Computed values

crystal	space group	system	method	remark	result
InSiSe3	P-31m	-	HSE06	-	calculated band gap 1.64 eV
Al7Hf6	R-3m	(0001) face	r²SCAN	-	surface energy 1.73 J/m²
Ba2ZrWO6	Fm-3m	-	r²SCAN	-	ratio of the second-greatest to the greatest of the three principal plasma energies 1; share of sunlight that a flat surface absorbs 59 %; transmittance of daylight through a film 200 nm thick 50 %; plasmonic quality −ε1/ε2 at 555 nm 0.00; reflectance at 555 nm 8 %
BiPd2ScLaSb	P-4m2	-	r²SCAN	-	volume 24.6 Å³ per atom
B20 CoSi	P213	(100) face, without spin polarization	r²SCAN	-	surface energy 2.11 J/m²
NbLi3O4	Pmn21	-	r²SCAN	-	net magnetic moment 0.00 μB per atom
ordered Cu2SiSe0.5S2.5	P1	-	Meep, on r2SCAN with the gap of HSE06	a lower bound	wire-grid extinction ratio at 248 nm 66.1 dB
VNa3OS3	Cmc21	-	HSE06	-	net magnetic moment 0.00 μB per atom
TaLuCa2N4	P2/c	-	HSE06	-	calculated least direct gap 1.82 eV; density 7.81 g/cm³; energy above competing phases 13 meV/atom
SbTeBr	Pnma	-	r2SCAN+D4	-	shear modulus 6 GPa; Young's modulus 16 GPa
defect chalcopyrite Ga2ZnS4	-	temperature: 300	HSE06	-	lattice thermal conductivity along c at 300 K by the Boltzmann equation in HSE06 19.31 W/(m K)
AuIrDy2	Fm-3m	(331) face	r²SCAN	-	work function 3.31 eV